hybrid DFT (HSE06) run on ordered Hf0.5Zr0.5O2 (space group Pc), yttrium on the zirconium site paired with an oxygen-site vacancy, polar orthorhombic phase, Hf and Zr in alternate (001) planes, charge +2, spin 1/2, on the O site with 1 Hf and 2 Zr at a mean 2.11 Å, about C1 symmetry, nucleus: Y with 7 O at 2.18 to 2.79 Å, part of the defect, 2.35 Å from the atom with the most spin (remark: the isotropic part lacks core polarization) finished: principal ⁸⁹Y hyperfine value (smallest in size) = -0.46 MHz, principal ⁸⁹Y hyperfine value (middle in size) = 1.50 MHz, principal ⁸⁹Y hyperfine value (largest in size) = 1.52 MHz
HSE06 at r²SCAN's lattice run on GaN, boron on the gallium site paired with oxygen on the nitrogen site, q = +1, point group Cs finished: mean distance from B to 3 N neighbours (for the defect's B) = 1.531 Å, mean distance from O to 3 Ga neighbours (for the defect's O) = 1.925 Å
DFT (r2SCAN) run on a-InGaZnO (In:Ga:Zn = 2:1:2), Ga atom (neighbours O at 1.82, 1.83 and 1.86 Å; H at 1.63 Å; nearest metal Zn at 2.96 Å; 1.63 Å from the defect) at an O vacancy holding two H (charge 0; as two H on metals; the missing O was bonded to 1 In, 1 Ga and 1 Zn; nearest metals Ga at 1.7 Å, Zn at 2.1 Å, In at 2.2 Å, Zn at 3.4 Å and Ga at 3.5 Å) (remark: not checked against measurements; a learned potential made the glass; with the core hole its sign may differ) finished: initial-state Ga 1s binding-energy shift (relative to its element's mean in the defect-free film) = 0.59 eV, initial-state Ga 1s binding-energy shift (relative to the same atom without the defect) = 0.54 eV
DFT (r2SCAN) run on amorphous In-Ga oxide (In:Ga = 3:1), Ga atom (bonded to 4 O; 3.59 Å from the defect) at an O vacancy holding one H (charge +1; as H on metal; the missing O was bonded to 3 In and 1 Ga; nearest metals Ga at 1.8 Å, In at 2.2 Å, In at 2.3 Å, In at 2.8 Å and Ga at 3.4 Å) (remark: not checked against measurements; a learned potential made the glass; without the cell's charged background, about 0.2 eV higher per unit of positive charge; with the core hole its sign may differ) finished: initial-state Ga 1s binding-energy shift (relative to its element's mean in the defect-free film) = 0.12 eV, initial-state Ga 1s binding-energy shift (relative to the same atom without the defect) = 0.01 eV